crystal; symmetry; functional; volume [Å^3/atom]
MnCo3; P4/mmm; r2SCAN meta-GGA; 11.5
Mo11Si5; I422; r2SCAN meta-GGA; 14.7